Simulation summary

compound & space group & case & method & remark & result \\
\hline
(11-20)-oriented Zr3MoN4 surface & P-6m2 & 7.8 Å thick & DFT (r2SCAN) & - & DOS within ~0.2 eV of E_F 0.555 states/eV per atom \\
Zn2SSe & P6_3mc & gallium replacing zinc (next to 1 S and 3 Se), 1 out of 16 & DFT (r2SCAN) & - & substitution energy 1.8 eV \\
HfSi3O8 & C2 & - & MACE-MPA-0 (machine-learned potential) & - & average volume per atom 17 A^3/atom \\
SrMg2Bi2 & P-3m1 & - & HSE06@PBE & - & calculated E_g (direct) 1.035 eV \\
thortveitite-type Y2Si2O7 & - & gallium replacing silicon, 25% Ga-doped & DFT-PBE & - & total spin moment m_s of the cell 1 μB; largest local spin magnetic moment μ_spin 0.225 μB \\
LiPdAl2 & Fm-3m & manganese replacing lithium, 1 out of 8 & DFT (r2SCAN) & doubtful & substitution energy 0.9 eV \\
SnSi5C3Ge3 & Pm & - & DFT-PBE & - & DOS within ~0.4 eV of E_F 0.097 states/eV per atom \\
(11-20)-oriented norsethite BaMgC2O6 surface & R-3m & 7.6 Å thick & PBE+D3(BJ) & - & IP 6.4 eV \\
Hf2Zr2TiWN6 & C2 & - & DFT-PBE & - & average volume per atom 11 A^3/atom \\
CrTiHfN3 & Imm2 & (010) surface, 6.5 Å film & DFT-PBEsol & - & work function 3.1 eV \\
TiAlAs & Fdd2 & - & PET-OMat-S (machine-learned potential) & - & bulk elastic modulus 109 GPa \\
GaSe & - & sheet & BLYP & - & CBM depth below vacuum 3.8 eV \\
(001)-oriented GaAlS3 surface & C2/m & 13.5 Å thick & PBE+D3 & - & IP 6.5 eV \\
WMoS3Se & Cm & 2D form, 3L & r²SCAN+D3(BJ) & - & cleavage energy 0.5 J/m2 \\
CdPbSn2Cl8 & - & 2D form & SevenNet-l3i5 (machine-learned potential) & - & mixing enthalpy ΔH_mix with respect to PbSnCl4 and CdSnCl4 in the same 2D structure 1.522 meV atom⁻¹ \\
(0001)-oriented 1T-Li2MnO2 surface & - & 15.7 Å thick & DFT-PBEsol & doubtful & CBM depth below vacuum 1.6 eV \\